Task: estimate the DFT-HSE06 result for Ni on the Cd site (Ni$_\text{Cd}$) in sphalerite-type cadmium telluride.
Answer: nearest-neighbor Ni-Te distance (charge state 0) 2.63 Å, Ni off-site displacement, q = 0 0.09 Å, nearest-neighbor Ni-Te distance (charge state -1) 2.60 Å and Ni off-site displacement, q = -1 0.03 Å